1. gaseous Ta(NtBu)Cl, name: (tert-butylimido)chlorotantalum: ωB97M-V//ωB97X-D3(BJ) (remark: spin-contaminated) Ta 6s share of the orbital emptied by vertical ionization 47 %, Ta 5d share of the orbital emptied by vertical ionization 43 %, share of the orbital emptied by vertical ionization that lies outside the free atoms' occupied shells 5 %, root-mean-square radius of the orbital emptied by vertical ionization 1.6 Å